First-principles data

| compound | space group | case | theory | remark | result |
|---|---|---|---|---|---|
| IrTa | - | (101)-oriented film, about 11 Å thick ({210} on the underlying cubic axes), with Rh for the outermost Ir | DFT (PBEsol) | - | N(E) within ~0.2 eV of E<sub>F</sub> 0.927 states/eV per atom |
| (101) tetragonal AsCeORu surface | P4/nmm, #129 | 3.6 Å film | DFT (PBEsol) | doubtful | N(E) within ~0.2 eV of E<sub>F</sub> 1.724 states/eV per atom |
| NiCu2Al | R3m | (11-20) surface, 5.2 Å film | HSE06 hybrid DFT | - | N(E) within ~0.2 eV of E<sub>F</sub> 0.375 states/eV per atom |
| (11-20) rhombohedral AuCrTe<sub>2</sub> surface | R-3m, #166 | 5.9 Å film | HSE06 hybrid DFT | - | N(E) within ~0.2 eV of E<sub>F</sub> 0.191 states/eV per atom; spin polarization around the Fermi energy 99.13 %; highest spin magnetic moment among all atomic sites 3.710 Bohr magnetons |
| PdRh<sub>4</sub> | - | (001)-oriented film, about 14 Å thick ({110} on the underlying cubic axes) | HISS | - | N(E) within ~0.2 eV of E<sub>F</sub> 0.857 states/eV per atom |
| (10-11) trigonal As<sub>2</sub>LaMg<sub>2</sub> surface | P-3m1, #164 | 10.0 Å film | DFT (PBEsol) | - | N(E) within ~0.2 eV of E<sub>F</sub> 0.470 states/eV per atom |
| Au<sub>3</sub>SbSn<sub>2</sub> | - | (110)-oriented film, about 13 Å thick (on the ordered crystal's own axes), with In for the outermost Sn | DFT (PBEsol) | - | N(E) within ~0.2 eV of E<sub>F</sub> 0.381 states/eV per atom |
| hexagonal AuC<sub>2</sub>SiV<sub>4</sub> | P-6m2, #187 | - | DFT (PBEsol) | - | N(E) within ~0.2 eV of E<sub>F</sub> 0.645 states/eV per atom; Voigt–Reuss–Hill shear modulus 102.4 GPa; Young's modulus (Voigt–Reuss–Hill average) 265.2 GPa; C11 345.0 GPa; C12 138.0 GPa; C13 156.6 GPa |
| tetragonal Mn<sub>2</sub>NbZr | P4/mmm, #123 | - | OFR2 | - | N(E) within ~0.2 eV of E<sub>F</sub> 0.740 states/eV per atom; mean carrier speed at the Fermi energy 4.006 10⁵ m/s; spin polarization around the Fermi energy -32.90 %; highest spin magnetic moment among all atomic sites 0.319 Bohr magnetons |
| (110) cubic AlIrPdZr surface | F-43m, #216 | 6.7 Å film | HSE06 hybrid DFT | - | N(E) within ~0.2 eV of E<sub>F</sub> 0.370 states/eV per atom |
| WAlO4 | P21/c | (010) surface, 4.5 Å film | TM | - | N(E) within ~0.2 eV of E<sub>F</sub> 0.184 states/eV per atom |
| (100) tetragonal AlCu<sub>3</sub>Ni<sub>4</sub> surface | I4/mmm, #139 | 9.0 Å film | DFT (PBEsol) | - | N(E) within ~0.2 eV of E<sub>F</sub> 0.744 states/eV per atom |
| (100) orthorhombic AuNiSn<sub>2</sub> surface | Pmmn, #59 | 7.7 Å film | HSE03 | - | N(E) within ~0.2 eV of E<sub>F</sub> 0.454 states/eV per atom |
| (110) cubic Co<sub>2</sub>GaGe surface | Fm-3m, #225 | 6.1 Å film | HSE06 hybrid DFT | - | N(E) within ~0.2 eV of E<sub>F</sub> 0.233 states/eV per atom; spin polarization around the Fermi energy -5.65 %; highest spin magnetic moment among all atomic sites 1.472 Bohr magnetons |
| Al<sub>2</sub>GaRhSc<sub>3</sub>Sn<sub>2</sub> | - | (010)-oriented film, about 12 Å thick ({10-10} on the underlying hexagonal axes) | HSE06 hybrid DFT | - | N(E) within ~0.2 eV of E<sub>F</sub> 0.339 states/eV per atom |
| Cu6Zn5Al | Cmmm | (010) surface, 6.3 Å film | r2SCAN+rVV10 | doubtful | N(E) within ~0.2 eV of E<sub>F</sub> 0.492 states/eV per atom |
| (100) monoclinic Ba<sub>2</sub>Bi<sub>2</sub>In<sub>3</sub> surface | C2/m, #12 | 11.5 Å film | DFT (PBEsol) | - | N(E) within ~0.2 eV of E<sub>F</sub> 0.573 states/eV per atom |
| NbW3Mo2 | Imma | (001) surface, 9.0 Å film | r2SCAN+SOC | - | N(E) within ~0.2 eV of E<sub>F</sub> 0.630 states/eV per atom |
| (001) tetragonal NdSbTe surface | P4/nmm, #129 | 9.2 Å film | DFT (PBEsol) | doubtful | N(E) within ~0.2 eV of E<sub>F</sub> 1.364 states/eV per atom; spin polarization around the Fermi energy 84.74 % |
| (110) tetragonal AuGa<sub>2</sub>LaPt surface | P4/nmm, #129 | 8.7 Å film | WC | doubtful | N(E) within ~0.2 eV of E<sub>F</sub> 0.640 states/eV per atom |
| (001) tetragonal AlPd<sub>8</sub> surface | I4/mmm, #139 | 7.7 Å film | SG4 | - | N(E) within ~0.2 eV of E<sub>F</sub> 1.236 states/eV per atom |
| (101) tetragonal BiTeU surface | P4/nmm, #129 | 7.8 Å film | DFT-LDA | - | N(E) within ~0.2 eV of E<sub>F</sub> 3.587 states/eV per atom; spin polarization around the Fermi energy 88.25 %; highest spin magnetic moment among all atomic sites 2.494 Bohr magnetons |
| Pt3Au2Cu4 | C2/m | (100) surface, 8.0 Å film | r2SCAN+rVV10 | - | N(E) within ~0.2 eV of E<sub>F</sub> 0.525 states/eV per atom |
| trigonal Ag<sub>2</sub>AlY<sub>3</sub> | P-3m1, #164 | - | r2SCAN meta-GGA | - | N(E) within ~0.2 eV of E<sub>F</sub> 0.679 states/eV per atom |
| Ni<sub>2</sub>PdZn<sub>3</sub> | - | (110)-oriented film, about 8 Å thick | BEEF-vdW | doubtful | N(E) within ~0.2 eV of E<sub>F</sub> 0.600 states/eV per atom |
| monoclinic SSe<sub>3</sub>SnTa | Pm, #6 | two-dimensional structure, 2 layers | HSE06+D3(BJ) | - | N(E) within ~0.2 eV of E<sub>F</sub> 0.322 states/eV per atom |
| tetragonal RuSi<sub>3</sub>Sr | I4mm, #107 | - | r2SCAN meta-GGA | - | N(E) within ~0.2 eV of E<sub>F</sub> 0.446 states/eV per atom |
| YbPb3 | Pm-3m | - | HISS+SOC | - | N(E) within ~0.2 eV of E<sub>F</sub> 0.333 states/eV per atom |
| (100) tetragonal GeLaORh surface | P4/nmm, #129 | 8.2 Å film | WC | doubtful | N(E) within ~0.2 eV of E<sub>F</sub> 0.360 states/eV per atom |
| tetragonal In<sub>2</sub>TaTi<sub>3</sub> | P4/mmm, #123 | - | r2SCAN meta-GGA | - | N(E) within ~0.2 eV of E<sub>F</sub> 0.616 states/eV per atom |
| (110) tetragonal RuTa<sub>2</sub> surface | P4/mmm, #123 | 4.5 Å film | r2SCAN+D3(BJ) | doubtful | N(E) within ~0.2 eV of E<sub>F</sub> 0.916 states/eV per atom |
| (010) orthorhombic Co<sub>2</sub>MoSi<sub>3</sub>Ti<sub>3</sub> surface | Amm2, #38 | 21.5 Å film | DFT-LDA | - | N(E) within ~0.2 eV of E<sub>F</sub> 0.709 states/eV per atom |